Simulation summary

formula  space group  system  theory  remark  Zr 3d core-level shift (CLS) referenced to the ideal bulk crystal [eV]
monoclinic ZrO2  P21/c  Ir on Zr's site, charge -3, atom: Zr with 7 O at 2.09 to 2.29 Å and 1 Ir at 2.68 Å, 2.7 Å from the defect  PBEsol ΔSCF on r²SCAN geometries  such values missed their lab check, which had only other elements  -1.13